Calculated properties

Task: estimate the GGA-PBEsol result for rhombohedral CdZnSeTe (space group R3m).
Answer: unit-cell parameter a 4.290 Å, c-axis length 20.98 Å, crystal density 5.727 g/cc, mean nearest-neighbour (NN) spacing 2.533 Å and smallest interatomic separation 2.437 Å

Q: What does PET-OMAD-S (machine-learned potential) give for orthorhombic Ti4NbN5 (space group Immm)?
A: The Hill shear modulus is 150.4 GPa, the aggregate Young's modulus Y (VRH) is 381.4 GPa, the Poisson's ratio νH in the Hill approximation is 0.268, the vL (polycrystal) is 8.768 km s⁻¹, the vt (polycrystal) is 4.937 km s⁻¹ and the Debye temperature ΘD from the average sound velocity is 771.1 K.

Task: estimate the SevenNet-0 (machine-learned potential) result for monoclinic Ti3Co2NiSi2Ge (space group Pm).
Answer: E_f -0.79 eV atom⁻¹

Task: estimate the GGA-PBE result for an orthorhombic ZrNiSi2(1 0 0) slab (space group Pmn21) (3.8 Å thick) (remark: doubtful: it includes the strain energy of another functional's geometry).
Answer: surface energy per unit area 1.55 J m-2

Q: What does DFT-LDA give for rock-salt NbC (space group Fm-3m)?
A: The electronic density of states near the Fermi level (within about 0.4 eV) is 0.356 states/eV per atom.

Q: What does PBE+D3(BJ) give for monoclinic ZrSn3S8 (space group P2/m)?
A: The unit-cell parameter a is 8.500 Å, the unit-cell edge length b is 3.652 Å, the c-axis length is 8.687 Å, the crystal density is 4.354 g/cc, the mean nearest-neighbour (NN) spacing is 2.565 Å and the cell angle beta (conventional cell) is 95.49 degrees.

Q: What does LDA (VWN) give for a neutral Ag vacancy in AgAl (space group R-3m) (32-atom cell)?
A: The electronic density of states near the Fermi level (within about 0.4 eV) is 0.354 states/eV per atom.

Q: What does DFT-LDA give for a two-dimensional (2D) nanosheet of 3R-MoS2 (2-layer slab) (remark: doubtful)?
A: The electron band mass is 0.76 mₑ.

Q: What does GGA-PBEsol give for orthorhombic Hf4TaVNb2N8 (space group Fmm2)?
A: The average distance between V and its 6 nearest neighbours is 2.164 Å.

Q: What does MACE-MPA-0 (machine-learned potential) give for monoclinic In2GaAl2As5 (space group Cm)?
A: The bulk modulus B is 63 GPa.

Task: estimate the GGA-PBEsol result for a two-dimensional (2D) nanosheet of monoclinic PbGeSi6C6Sn2 (space group Pm) (2-layer slab) (remark: doubtful).
Answer: vacuum work function 3.77 eV

Task: estimate the DFT-LDA result for an orthorhombic WMo(0 1 0) slab (space group Cmmm) (4.4 Å thick).
Answer: electronic density of states near the Fermi level (within about 0.2 eV) 1.068 states/eV per atom